First-principles data

Compound & Case & Method & Remark & Nearest Ru neighbour distance from the Sn solute [Å] & Nearest C neighbour distance from the Sn solute [Å] & net atomic charge of the Sn solute (Bader) [e] & Hirshfeld magnetic moment on the Sn solute atom [μ_B] & tin solute atomic volume from Voronoi analysis [Å^3] \\
\hline
Sn at the coincidence interface of Ru(0001) with two sheets of graphene & most stable site, one solute atom per 0.82 nm², matched at 13:16 surface cells, rotated by 13.9°, graphene strained by -1% and -1% & r2SCAN+rVV10 & an idealized interface, with no sites tried inside the graphene & 2.72 & 3.02 & 0.56 & 0.00 & 15.8 \\